DFT results

According to LAK on r2SCAN geometries, a metal with a share of the trapped electrons at an O vacancy (charge 0) in amorphous In-Ga-Zn oxide (In:Ga:Zn = 1:1:2) (remark: such values missed their lab check; a learned potential made the glass; some sites may ionize in a larger cell; some sites include a lasting rearrangement of the glass) has a size of the quadrupole coupling C_Q of ⁶⁷Zn (mean over 10 sites where that is Zn) of 19.6 MHz, a size of the quadrupole coupling C_Q of ⁶⁷Zn (lowest of 10 sites where that is Zn) of 9.2 MHz, a size of the quadrupole coupling C_Q of ⁶⁷Zn (highest of 10 sites where that is Zn) of 40.1 MHz and a scatter (1σ) of the size of the quadrupole coupling C_Q of ⁶⁷Zn (over 10 sites where that is Zn) of 10.7 MHz.
At the LAK on r2SCAN geometries level, the nearest metal to an H on metal at an O vacancy holding one H (charge +1) in a-InGaZnO (In:Ga:Zn = 5:1:3) (remark: such values missed their lab check; a learned potential made the glass; some sites include a lasting rearrangement of the glass) shows a size of the quadrupole coupling C_Q of ⁶⁷Zn (mean over 6 sites where that is Zn) of 20.8 MHz, a size of the quadrupole coupling C_Q of ⁶⁷Zn (lowest of 6 sites where that is Zn) of 12.5 MHz, a size of the quadrupole coupling C_Q of ⁶⁷Zn (highest of 6 sites where that is Zn) of 39.2 MHz and a scatter (1σ) of the size of the quadrupole coupling C_Q of ⁶⁷Zn (over 6 sites where that is Zn) of 9.9 MHz.